Simulation summary

We ran r²SCAN+rVV10 on Tl2C2O4 (space group P21/c) and found that its vibrational free energy at 50 K is 89 meV atom⁻¹, its vibrational free energy at 100 K is 84 meV atom⁻¹, its vibrational free energy at 200 K is 66 meV atom⁻¹, its vibrational free energy at 298 K is 40 meV atom⁻¹, its vibrational free energy at 600 K is -70 meV atom⁻¹ and its vibrational free energy at 1000 K is -266 meV atom⁻¹.
We ran r²SCAN + SOC on ordered BaTe$_{0.5}$Se$_{0.5}$ (space group Pmmn, orthorhombic) and found that its thermoelectric power of the undoped crystal at 900 K is -468 uV/K.
When TaIrSe$_{4}$ (space group Cm, monoclinic) is calculated with r²SCAN+rVV10 and r²SCAN, the average longitudinal optical (LO) phonon energy is 19 meV.
When CoAsO4 (space group I41md) is calculated with r²SCAN+U, the shortest As–O distance is 1.78 Å and the shortest Co–O distance is 1.86 Å.